| crystal | symmetry | system | functional | remark | substitution energy [eV] |
|---|---|---|---|---|---|
| tetragonal MgAg2AsS4 | I-4 | point defect Cd_{Ag} (site 2 of 2), 1 of 8 replaced | PBEsol | - | -0.92 |
| orthorhombic Sr2CuO3 (distrontium cuprate) | Immm | point defect La_{Sr}, 1 of 10 replaced | MACE-MPA-0 (machine-learned potential) | - | -1.95 |
| RuTlOCl4 | - | point defect Te_{Cl} in a sheet, 1 of 16 replaced | r²SCAN | doubtful | 1.10 |
| cubic PtAg3 | Pm-3m | point defect Sb_{Ag}, 1 of 24 replaced | PET-OMat-S (machine-learned potential) | - | -0.53 |
| Ti8O15 | P-1 | N substituting for O (site 14 of 15), 1 in 30 | MS0 | doubtful: it includes the strain energy of another functional's geometry | 3.13 |
| orthorhombic CsIn3 | F222 | point defect Ga_{In} (6-fold site), 1 of 18 replaced | r²SCAN | - | 0.26 |
| monoclinic Ca3V2O8 (calcium orthovanadate) | C2/m | point defect W_{V}, 1 of 8 replaced | r²SCAN+D3(BJ)-ATM | doubtful: it includes the strain energy of another functional's geometry | 2.46 |
| beta′-MoO3 | P21/c | Au substituting for Mo (6-fold site), 1 in 8 | r²SCAN | - | 11.70 |
| Hf5FeSb2 | C2/c | Zn substituting for Fe, 1 in 4 | N12 | - | 0.18 |
| monoclinic ScBiS3 | P2_1/m | point defect P_{S} (next to 3 Bi), 1 of 24 replaced | PBEsol | - | 2.05 |
| Ta3B2 | P4/mbm | Zn substituting for Ta (6-fold site), 1 in 18 | PBEsol | - | 3.66 |
| tetragonal K2HF | P4/mmm | point defect Ba_{K} (next to 4 F and 2 H), 1 of 16 replaced | r²SCAN+D3(BJ) | - | 1.00 |